Calculated properties

Within LDA+SOC, a free-standing 2D crystal of Pt3S3TeSe2 (remark: doubtful: it includes the strain energy of another functional's geometry) is found to have an energy of mixing from PtSSe and PtSTe as such sheets of -1.381 meV/atom.
A sheet of Pt2S2TeSe was studied in PET-OMat-S (machine-learned potential) (remark: doubtful: the cell and its end members may not have kept one structure), where its energy of mixing from PtSSe and PtSTe as such sheets equals -0.156 meV/atom.